Relaxed structures from a DFT study of Ga on Si's site next to O on C's site in SiC (P63mc); 4H polytype, on the C site with 4 Si at 1.89 Å and the Si site with 4 C at 1.89 to 1.90 Å

They can include metastable forms, forms that only their symmetry keeps from distorting, and reference structures, such as a clean host or a free molecule. Many lattices were held, and may come from another functional. Learned potentials proposed many of the starting structures, and made any amorphous part.

A supercell with the defect (79 C, 1 Ga, 1 O and 79 Si atoms, charge -1), relaxed in r2SCAN:
160
Lattice="-6.1558 10.6622 0 7.6948 -2.6655 -10.0772 -12.3116 -5.3311 0" pbc="T T T"
Si -4.616 -7.992 -10.074
Si -3.078 -5.329 -10.075
Si -6.139 0.012 -10.063
Si -3.071 0.006 -10.055
Si -4.583 2.665 -10.064
Si -3.054 5.331 -10.051
Si -1.506 2.664 -10.046
C -6.165 -5.327 -8.198
C -3.083 -5.332 -8.181
C -7.7 -2.656 -8.203
C -4.612 -2.661 -8.201
C -1.538 -2.669 -8.187
C 1.538 -2.67 -8.194
C 4.614 -2.676 -8.21
C -9.236 0.004 -8.196
C -6.163 -0.003 -8.17
C -3.066 -0.006 -8.164
C -0.001 -0.003 -8.189
C 3.065 0.003 -8.211
C -10.774 2.675 -8.183
C -7.685 2.669 -8.206
C -4.617 2.679 -8.166
C -1.525 2.658 -8.162
C 1.542 2.666 -8.188
C -6.154 5.322 -8.199
C -3.077 5.338 -8.167
C 0 5.333 -8.187
Si -3.08 -3.554 -7.554
Si -0.001 -3.561 -7.563
Si -6.16 -3.535 -7.59
Si -7.7 -0.881 -7.557
Si -4.617 -0.89 -7.55
Si 1.531 -0.893 -7.568
Si 4.59 -0.902 -7.604
Si -9.226 1.782 -7.568
Si -6.15 1.777 -7.553
Si 3.078 1.778 -7.567
Si -7.695 4.439 -7.559
Si 1.539 4.446 -7.559
Si -3.081 7.109 -7.553
Si -0.003 7.111 -7.555
Si -4.63 -6.211 -7.546
Si -1.537 -0.893 -7.547
Si -3.076 1.775 -7.548
Si 0.006 1.771 -7.547
Si -4.615 4.444 -7.545
Si -1.538 4.442 -7.549
C -7.754 -6.239 -5.743
C -9.244 -3.553 -5.671
C -3.084 -3.56 -5.659
C -6.175 -3.526 -5.71
C -10.777 -0.883 -5.664
C -7.707 -0.88 -5.666
C -4.622 -0.907 -5.651
C -1.544 -0.898 -5.656
C 1.514 -0.893 -5.675
C -12.316 1.787 -5.664
C -9.228 1.786 -5.684
C -6.153 1.771 -5.658
C -3.078 1.771 -5.654
C -0.001 1.775 -5.655
C -7.702 4.438 -5.664
C -4.618 4.443 -5.653
C -1.539 4.445 -5.656
C -6.161 7.1 -5.667
C -3.087 7.111 -5.668
C -10.823 4.472 -5.62
Si -6.271 -5.294 -5.183
Si -7.711 -2.65 -5.053
Si 3.045 -0.007 -5.057
Si -4.629 -2.693 -5.023
Si -1.542 -2.674 -5.034
Si -12.313 0.013 -5.034
Si -9.239 0.012 -5.04
Si -6.157 -0.009 -5.036
Si -3.084 -0.012 -5.034
Si -0.013 -0.004 -5.036
Si -10.768 2.667 -5.03
Si -7.69 2.661 -5.036
Si -4.614 2.662 -5.035
Si -1.541 2.666 -5.035
Si 1.533 2.672 -5.037
Si -9.237 5.331 -5.014
Si -6.156 5.327 -5.033
Si -3.078 5.338 -5.034
Si -4.623 7.994 -5.039
Si -1.55 8.007 -5.033
O -12.871 5.495 -3.575
C -9.321 -5.327 -3.162
C -7.722 -2.64 -3.161
C -9.227 -0.003 -3.151
C -10.657 2.625 -3.193
C -13.88 2.697 -3.177
C -4.633 8 -3.151
C -4.635 -2.753 -3.134
C -10.786 -2.656 -3.149
C -12.306 0.019 -3.15
C -6.148 -0.028 -3.149
C -3.088 -0.026 -3.147
C -0.029 -0.001 -3.15
C -7.651 2.647 -3.15
C -4.6 2.657 -3.148
C -1.539 2.665 -3.148
C -9.141 5.311 -3.143
C -6.123 5.326 -3.148
C -3.061 5.34 -3.148
C -7.694 7.987 -3.147
Si -7.826 -4.393 -2.588
Si -10.818 -4.437 -2.519
Si -12.317 -1.76 -2.522
Si -9.246 -1.762 -2.52
Si -6.148 -1.815 -2.518
Si -3.098 -1.825 -2.52
Si -13.837 0.941 -2.532
Si -10.755 0.908 -2.527
Si -7.681 0.874 -2.522
Si -4.615 0.874 -2.524
Si -1.556 0.881 -2.521
Si -9.192 3.534 -2.529
Si -6.133 3.548 -2.524
Si -15.391 3.554 -2.533
Si -3.069 3.562 -2.523
Ga -12.183 3.665 -2.471
Si -7.659 6.212 -2.514
Si -4.6 6.223 -2.525
Si -6.165 8.884 -2.518
Si -10.694 6.083 -2.403
C -13.819 6.205 -0.692
C -10.772 -4.439 -0.624
C -12.307 -1.77 -0.626
C -9.229 -1.78 -0.623
C -6.14 -1.789 -0.622
C -13.84 0.904 -0.63
C -10.76 0.895 -0.626
C -7.687 0.883 -0.625
C -4.614 0.885 -0.63
C -1.538 0.891 -0.627
C -15.382 3.554 -0.63
C -9.222 3.555 -0.621
C -6.15 3.555 -0.629
C -3.074 3.56 -0.629
C -7.671 6.219 -0.617
C -4.608 6.225 -0.629
C -9.226 8.881 -0.628
C -6.153 8.89 -0.621
C -12.295 3.561 -0.488
C -10.713 6.235 -0.527
Si -7.681 -2.676 -0.018
Si -15.38 0.013 -0.014
Si -12.303 0.014 -0.012
Si -9.231 0.001 0
Si -6.151 -0.008 -0.005
Si -3.075 -0.008 -0.014
Si -16.921 2.67 -0.007
Si -7.692 2.664 -0.004
Si -4.617 2.667 -0.015
Si -1.536 2.67 -0.01
Si -15.374 5.327 -0.023
Si -6.142 5.332 -0.001
Si -7.69 7.994 0.001
